Computed values

We ran HSE06 on r2SCAN geometries on SiO2 (space group P3121, #152) (α-quartz-type, [2-1-10] compressive loading, uniaxial stress conditions) (remark: not checked against measurements) and found that its compressive strength of the perfect crystal (estimated at the strain of the r²SCAN stress peak) is 14.4 GPa.